r2SCAN gives the W-N pair (W on Ru's site and interstitial N) in Ru [P63/mmc] (96-site supercell) (remark: not checked against measurements) a binding energy of the lowest-energy configuration found (positive = attractive) of 0.338 eV.
PBEsol on rescaled r2SCAN geometries gives the V-C pair (V on Cu's site and interstitial C) in Cu [Fm-3m] (108-site supercell, 1.83 Å apart, sharing 4 host neighbours, C beside 5 Cu) (remark: not checked against measurements) a binding energy E_b (positive values indicate an attractive interaction) of 1.157 eV.
PBEsol on rescaled r2SCAN geometries predicts that the Ti_Co-N_i pair in cubic Co (cobalt) [No. 225] (108-site supercell, pair separation 1.93 Å, 4 common host neighbors, N coordinated by 5 Co) (remark: not checked against measurements) has a binding energy E_b (positive values indicate an attractive interaction) of 0.113 eV.
RPBE on rescaled r2SCAN geometries gives a pair of substitutional Al and Cl atoms on the Mo sublattice of cubic Mo (molybdenum) [No. 229] (cell with 108 lattice sites, actual separation 3.23 Å, nominal site separation 3.15 Å, 2 mutual host neighbours) (remark: the same calculation in r2SCAN missed its lab check on indium's pairs in Cu and Ag; may not be converged with the k-mesh) a binding energy E_b (positive values indicate an attractive interaction) of -0.089 eV.